Cr<sub>2</sub>IrSe<sub>5</sub> in #13 | r²SCAN+rVV10 | mean atomic volume: 20.1 Å³ per atom